Simulation summary

compound, symmetry, system, method, d_NN(Ag–P) at q = +1 [Å], magnitude of the Ag displacement from its lattice site for defect charge +1 [Å], d_NN(Ag–P) at q = 0 [Å], magnitude of the Ag displacement from its lattice site for defect charge 0 [Å], d_NN(Ag–P) at q = -2 [Å], magnitude of the Ag displacement from its lattice site for defect charge -2 [Å]
Ga3AlP4, P-43m, "Ag on Ga's site, an ordered alloy", DD-RSH-CAM, 2.49, 0.01, 2.43, 0.10, 2.45, 0.00